Computed values

Calculations on polar orthorhombic (Pca21) HfO2 ((011) film at +2% biaxial strain, lowest unconstrained path found for polarization reversal in 32 formula units) with HSE06 on r2SCAN+rVV10 geometries (remark: not checked against measurements) yield a switching barrier of 33.9 meV per formula unit.

With DFT-r2SCAN, we obtain for Pca2₁ ZrO2 with 3.12% La on cation sites and 1.56% F on anion sites (0 GPa, one Zr31LaO63F quasirandom supercell, spatially uniform +P to −P switching, cross-plane oxygen motion through Pbcm) (remark: not checked against measurements) a switching barrier of 138.3 meV per formula unit, an energy of the reversed state relative to the start, with the dopants left in place of -0.1 meV per formula unit and a spontaneous polarization (half the charge switched along c) of 67.2 μC/cm².